r²SCAN+rVV10 gives the Cs₂MgGeTe₄(130) surface [C2, monoclinic] an E_surf of 0.22 J/m2.